[TM] CoPtCu₁₀ in No. 12 (remark: doubtful: it includes the strain energy of another functional's geometry): energy of mixing from PtCu5 and CoCu5 in the Cmmm structure = 0.997 meV/atom